ScInAl2N4 [P3m1] / r²SCAN / formation energy from the elements -1.20 eV atom⁻¹
Bi2S3, sheet, on the lattice of Bi2Se3 / r²SCAN / theoretical direct band gap 1.571 eV
BaZrGa6 [P4/mmm] / PET-OMat-S (machine-learned potential) / lowest zone-center optical phonon frequency (negative if imaginary) -67.21 cm^-1
Nb1 O5 Ta1 [Pm], +2.4% biaxial strain parallel to (001) / GGA-PBEsol (remark: without LO-TO splitting) / ω_max(Γ) 820 cm^-1
Co [I4/mmm] / GGA-PBEsol (remark: doubtful: the cell is unstable against strain in DFT) / C11 218.7 GPa / C12 276.2 GPa / C13 208.7 GPa / C33 295.6 GPa / C44 157.3 GPa
P2 Pt1 Zr1 [P4/nmm] / GGA-PBE / mean atomic volume 16.3 Å3/atom
Bi1 O6 Sc1 Y2 [R3] / SevenNet-0 (machine-learned potential) / lowest zone-center optical phonon frequency (negative if imaginary) 98.37 cm^-1
Co1 Pd1 Pt2 Si8 [R-3m] / MACE-MPA-0 (machine-learned potential) / formation energy from the elements -0.36 eV atom⁻¹